First-principles data

Compound & Symmetry & Case & Theory & Displacement of Mg from the lattice site [Å] \\
\hline
ZnInGaO₄ & R3m & magnesium-for-zinc substitution, ordered cell, neutral defect & r2SCAN meta-GGA & 0.08 \\
monoclinic HfO₂ & P2₁/c & magnesium-for-hafnium substitution, charge state -2 & r2SCAN meta-GGA & 0.10 \\